Calculated properties

According to GGA-PBEsol, SrCaO₂(112̄0) surface (P6̄m2) (8.5 Å thin film) has an average nearest-neighbor distance ⟨dNN⟩ of 2.310 Å, an extent of the slab's atomic coordinates along the surface normal of 6.991 Å and a separation of the closest pair of atoms of 2.190 Å.
At the r²SCAN+SOC level, P on the Si site (site 2 of 2) in TaSi₄C₅ (Imm2) (doped with 25% phosphorus) shows an electronic density of states near the Fermi level (within about 0.4 eV) of 0.208 states/eV per atom.
At the r²SCAN+D3(BJ) level, a nanosheet of ZrSn₃Se₈ (P3̄m1) (number of layers: 2) shows a cleavage energy of 0.33 J/m2.
According to GGA-PBE, CaCuP(112̄0) surface (P6₃/mmc) (4.0 Å thin film) has an average nearest-neighbor distance ⟨dNN⟩ of 2.427 Å, an extent of the slab's atomic coordinates along the surface normal of 1.859 Å and a separation of the closest pair of atoms of 2.230 Å.
According to PBE+D3(BJ), a sheet of Hf3ZrSSe7 (Cm) (1 layer) has an electron affinity χ of 5.07 eV.
According to rVV10, Al₂B₁₂CN₁₃ (P1) (middle pair) (remark: doubtful: the reference from which the result counts may be unsound) has an energy change ΔE on forming the pair from isolated defects of -0.612 eV.
At the SevenNet-0+D3(BJ) (machine-learned potential) level, Bi4S3Se3 (C2/m) shows a compression modulus of 43 GPa.
According to r²SCAN+rVV10, LiNbO3-type magnesium metasilicate(112̄0) surface (7.3 Å thin film) (remark: doubtful: it includes the strain energy of another functional's geometry) has a surface formation energy of 1.51 J/m2.
At the PBE+D3(BJ) level, cadmium chloride (R3̄m) (remark: doubtful) shows a reciprocal of the direction-averaged inverse hole effective mass of 1.323 m0.
At the r²SCAN+D3(BJ) level, a nanosheet of MoPI (P6₃mc) (1-layer) (remark: doubtful) shows a WF of 3.39 eV.
According to SevenNet-0 (machine-learned potential), N substituting for O (next to 4 Be) in Be3ZnO4 (Amm2) (1 in 16) has a substitutional energy of 4.83 eV.
According to HSE06@PBE, BeZnO₂(110) surface (I4̄2d) (9.0 Å thin film) has a computed band gap of 4.58 eV.